r2SCAN run on NbMn4Sn [F-43m] finished: density of states at the Fermi energy including spin-orbit interaction = 0.73 per eV per atom
r2SCAN run on LaAu2GaGe [P4/nmm] finished: bulk modulus K = 103 GPa